Computed values

At the r2SCAN level, Bi2La2LuPSbY in Pm shows a DOS within ~0.4 eV of EF of 0.149 states/eV per atom, a maximum zone-centre phonon frequency ω_max of the modelled cell of 225.2 cm-1 and an excess enthalpy over a mechanical mixture of P2/m La2Y2PSbBi2 and P2/m La2Lu2PSbBi2 of -1.249 meV atom⁻¹. At the optB88-vdW level, Sn7Si5C2 in R3m shows a DOS within ~0.4 eV of EF of 0.300 states/eV per atom. According to vdW-DF-cx, the Ir-Ag-Au-Sn compound Ir2AgAuSn8 in I4/mmm has a DOS within ~0.4 eV of EF of 0.443 states/eV per atom. At the PBEsol level, the Fe-Ir-Rh-Au compound Fe6IrRh2Au3 in C2/m shows a DOS within ~0.4 eV of EF of 0.849 states/eV per atom, a spin polarisation near the Fermi level of -25.92 %, a shear modulus (VRH average) of 89.49 GPa, a polycrystalline Young's modulus (Hill) of 233.7 GPa, a maximum zone-centre phonon frequency ω_max of the modelled cell of 252.1 cm-1 and a largest local spin magnetic moment μ_spin of 2.892 μ_B. At the mBEEF level, HfZr2As4 in I-42d shows a DOS within ~0.4 eV of EF of 0.205 states/eV per atom and an excess enthalpy over a mechanical mixture of I-43d Hf3As4 and I-43d Zr3As4 of -0.596 meV atom⁻¹. At the GAM level, the zirconium titanium vanadium carbide Zr2Ti3VC6 in P4/mmm shows a DOS within ~0.4 eV of EF of 0.308 states/eV per atom. At the LDA level, the Ti-Mn-Ga compound TiMnGa2 in P4/mmm shows a DOS within ~0.4 eV of EF of 0.679 states/eV per atom, a spin polarisation near the Fermi level of -2.18 % and a largest local spin magnetic moment μ_spin of 2.723 μ_B. According to r²SCAN+SOC, the Y-Hf-Zr-Bi compound Y4Hf3ZrBi4 in C2/m has a DOS within ~0.4 eV of EF of 0.903 states/eV per atom.